DFT results

According to r²SCAN, Mg2Ag3In (C2/c) has a mean Bader basin volume (Mg) of 6.7 Å³, a mean Bader basin volume (Ag) of 25.8 Å³ and a mean Bader basin volume (In) of 21.4 Å³.
According to r²SCAN, Mn2TaAl (P4/mmm) has a mean Bader basin volume (Mn) of 14.9 Å³, a mean Bader basin volume (Ta) of 16.4 Å³ and a mean Bader basin volume (Al) of 11.7 Å³.
At the r²SCAN level, RuIrCu (P4/nmm) shows a mean Bader basin volume (Ru) of 13.2 Å³, a mean Bader basin volume (Ir) of 15.4 Å³ and a mean Bader basin volume (Cu) of 10.9 Å³.
According to r²SCAN, RbBa2ReO6 (P21/c) has a mean Bader basin volume (Rb) of 22.9 Å³, a mean Bader basin volume (Ba) of 24.7 Å³, a mean Bader basin volume (Re) of 8.6 Å³ and a mean Bader basin volume (O) of 15.1 Å³.